Simulation summary

Formula; Space group; Functional; Remark; Result
Sc5MgAl3; P6_3/mcm; DFT-r2SCAN; -; "elastic constant C11 149 GPa; elastic constant C12 50.6 GPa; elastic constant C13 22.4 GPa; elastic constant C33 152 GPa; elastic constant C44 50.0 GPa"
C4H14Cl2N2O; C2/c; r2SCAN+rVV10; elastically unstable; "elastic constant C44 -1.4 GPa; elastic constant C55 4.8 GPa; elastic constant C66 7.4 GPa; elastic constant C15 2.4 GPa; elastic constant C25 2.3 GPa; elastic constant C35 -3.5 GPa"
CoSc2IrO8; Cmmm; r2SCAN+U; -; "elastic constant C44 40.7 GPa; elastic constant C55 116 GPa; elastic constant C66 25.2 GPa"
NaNiH3; Pm-3m; DFT-r2SCAN; -; "elastic constant C11 166 GPa; elastic constant C12 34.7 GPa; elastic constant C44 66.3 GPa"
C24H18Cl4N2O8; P-1; r2SCAN+rVV10; -; "elastic constant C44 11.9 GPa; elastic constant C55 13.7 GPa; elastic constant C66 11.9 GPa; elastic constant C14 -2.7 GPa; elastic constant C15 -6.2 GPa; elastic constant C16 -2.5 GPa"
NaCl-type scandium monobismuthide; -; r2SCAN+rVV10; -; "elastic constant C11 151 GPa; elastic constant C12 23.5 GPa; elastic constant C44 26.0 GPa"
SrRu2O8; R-3; DFT-r2SCAN; -; elastic constant C15 1.3 GPa
La2Zn2In; Cmmm; DFT-r2SCAN; -; "elastic constant C44 36.3 GPa; elastic constant C55 33.0 GPa; elastic constant C66 35.0 GPa"